formula & space group & system & method & remark & surface energy γ [J m⁻²] \\
\hline
LaNb3Mo & P4/nmm & (001) surface & GGA-PBE & - & 0.54 \\
tetragonal CaNiN(101) surface & #131 & non-spin-polarized & r2SCAN+rVV10 & - & 1.66 \\
cubic Rh$_4$H$_3$(111) surface & #221 & alternative termination & r2SCAN+rVV10 & - & 1.82 \\
cubic Pa$_2$SbTe(110) surface & #225 & - & r2SCAN+rVV10 & - & 1.21 \\
CeZr2Mo6 & P-3m1 & (0001) surface, another cut & GGA-PBE & - & 1.82 \\
CaBi2 & Cmcm & (130) surface & GGA-PBE & - & 0.42 \\
half-Heusler LiCdAs & F-43m & (211) surface & r2SCAN+rVV10 & - & 0.84 \\
tetragonal LaGeTe(110) surface & #139 & alternative termination & r2SCAN+rVV10 & perhaps lowered by a distortion & 0.34 \\
ThAuSi & P-6m2 & (11-22) surface & r²SCAN & - & 1.40 \\
MgHfN2 & R-3m & (10-14) surface & r²SCAN & - & 1.36 \\
monoclinic Al$_4$Hf$_3$S$_{12}$(11$\bar{2}$) surface & #12 & - & r2SCAN+rVV10 & - & 0.67 \\
hexagonal MgAu$_8$(0001) surface & #189 & - & r²SCAN & - & 0.86 \\
tetragonal LaPt$_3$B(111) surface & #99 & - & r2SCAN+rVV10 & - & 1.55 \\
orthorhombic CsRh$_2$TlPb$_5$(001) surface & #65 & - & GGA-PBE & - & 0.18 \\
orthorhombic CaYSi$_2$(010) surface & #31 & - & r²SCAN & - & 1.12 \\
antifluorite Mg$_2$Pb(331) surface & - & - & GGA-PBE & - & 0.47 \\
half-Heusler TiNiSb(331) surface & - & non-spin-polarized & r2SCAN+rVV10 & - & 1.46 \\
tetragonal Ir$_2$B$_2$O(112) surface & #139 & - & GGA-PBE & - & 0.97 \\
LiAlPH & P3m1 & (01-11) surface & r2SCAN+rVV10 & may be polar & 0.82 \\
HgCdO2 & R-3m & (01-12) surface & r2SCAN+rVV10 & - & 0.59 \\
monoclinic CuFe$_2$S$_6$(010) surface & #14 & - & r2SCAN+rVV10 & - & 1.02 \\
La2ZnTiO6 & R-3 & (01-15) surface & r²SCAN & - & 1.20 \\
triclinic RhSbF$_8$(001) surface & #2 & - & r2SCAN+rVV10 & - & 0.12 \\
tetragonal NaPtAs(211) surface & #109 & - & r²SCAN & - & 0.62 \\
orthorhombic WOSe$_2$(001) surface & #67 & - & r2SCAN+rVV10 & - & 0.08 \\
monoclinic Ba$_2$Ru$_2$HgAs$_2$(001) surface & #11 & - & r2SCAN+rVV10 & - & 0.52 \\
tetragonal ThGeSi(001) surface & #119 & - & r2SCAN+rVV10 & - & 0.96 \\
γ-TiAl(101) surface & - & - & GGA-PBE & - & 1.71 \\
orthorhombic NbRuAs(110) surface & #46 & - & r²SCAN & - & 1.75 \\
tetragonal Yb$_2$Pd$_2$Cd(310) surface & #127 & - & r²SCAN & - & 1.05 \\
tetragonal CaPtAlSi$_2$(112) surface & #107 & - & r²SCAN & - & 1.02 \\
Pr3Al4Si6 & P-3m1 & (10-11) surface & r²SCAN & - & 1.00 \\